gas-phase dissociation Cu(thd) → Cu + thd, thd: 2,2,6,6-tetramethyl-3,5-heptanedionato by PBE0-D3(BJ)//ωB97X-D3(BJ) (remark: not checked against measurements) → bond dissociation energy at 0 K 3.28 eV
gas-phase dissociation GaCl2(OMe) → GaCl2 + OCH3 by CCSD(T)//ωB97X-D3(BJ) (remark: not checked against measurements) → bond dissociation energy at 0 K 3.81 eV